Computed values

## tetragonal NaErO$_2$ (I4$_1$/amd)
SevenNet-l3i5 (machine-learned potential) results
shear modulus (Hill average): 61.46 GPa
Young's modulus (Hill average): 153.9 GPa
elastic constant C11: 229.3 GPa
elastic constant C12: 80.40 GPa
elastic constant C13: 64.96 GPa
elastic constant C33: 113.6 GPa

## tetragonal Sr$_2$GaO$_4$ (I4/mmm)
DFT (PBEsol) results
shear modulus (Hill average): 41.96 GPa
Young's modulus (Hill average): 112.2 GPa
elastic constant C11: 186.6 GPa
elastic constant C12: 50.45 GPa
elastic constant C13: 89.31 GPa
elastic constant C33: 211.3 GPa

## monoclinic HgTlGaSnBr$_4$ (Cm)
PET-MAD-S 1.6 (machine-learned potential) results
shear modulus (Hill average): 7.41 GPa
Young's modulus (Hill average): 18.85 GPa
Poisson's ratio (Hill average): 0.272
longitudinal speed of sound in a polycrystal: 2.016 km/s
transverse speed of sound in a polycrystal: 1.129 km/s
elastic Debye temperature: 117.1 K

## trigonal Hf$_2$CoPtGe$_2$ (P3m1)
MACE-MPA-0 (machine-learned potential) results
shear modulus (Hill average): 65.49 GPa
Young's modulus (Hill average): 171.1 GPa
elastic constant C11: 256.8 GPa
elastic constant C12: 143.6 GPa
elastic constant C13: 94.71 GPa
elastic constant C33: 184.6 GPa